First-principles data

TiRhS3 (#11) by r2SCAN+rVV10 -> calculated VBM–CBM gap 0.00 eV
TiInO3 (#2) by r2SCAN+U -> ρ 5.91 g/cm^3, energy above the convex hull of competing phases 120 meV per atom
W4HfO12 (#2) by HSE06 hybrid DFT -> magnetic moment per atom 0.00 μ_B/atom
Al8Co2Fe (#71) by the RPA on formation and cohesion (on r2SCAN's orbitals) (remark: from ferromagnetic hcp Co) -> ACFDT-RPA formation energy -0.30 eV atom⁻¹
SnFeCdCuO5 (#31) by r2SCAN+U -> largest local moment 3.84 Bohr magnetons, μ_0M_s 0.00 T, energy advantage of parallel spin alignment over the best alternative arrangement -176 meV per magnetic atom
ScBe3AlC3 (R3m) by r2SCAN meta-GGA -> mean atomic volume 9.1 A^3/atom
ZrMnO3 (#185) by r2SCAN+U (remark: the magnetic order is undecided) -> magnetic moment per atom 0.33 μ_B/atom
Ti2SnO6 (P-31m) by r2SCAN+rVV10 -> calculated smallest direct gap 2.88 eV
Ni5B3 (#62) by r2SCAN meta-GGA -> magnetic moment per atom 0.00 μ_B/atom
Cu3FeGa2Rh2O9 (P-6m2) by r2SCAN+U -> net moment per magnetic atom from an unconstrained noncollinear calculation 0.00 Bohr magnetons
ZnNi5Co6 (#123) by GGA-PBEsol -> bulk modulus K 225 GPa
GaO (#58) by r2SCAN meta-GGA -> formation energy per atom -1.73 eV atom⁻¹
Al9Mn8Ge7 (#99) by r2SCAN meta-GGA -> G 70 GPa, elastic modulus 175 GPa
Ba2AsO4F (#12) by r2SCAN+rVV10 -> formation energy per atom -2.88 eV atom⁻¹
Fe9Mn3O16 (#6) by r2SCAN+U -> largest local moment 3.98 Bohr magnetons, μ_0M_s 0.72 T, energy advantage of parallel spin alignment over the best alternative arrangement -179 meV per magnetic atom
FeTiO3F (Cc) by r2SCAN+U -> magnetic moment per atom 0.00 μ_B/atom